Simulation summary

NaLi2Ce3S6 in C2/m was studied in AM05 (remark: doubtful: it includes the strain energy of another functional's geometry), where its energy of mixing from NaCeS2 and LiCeS2 in the R-3m structure equals 9.132 meV/atom.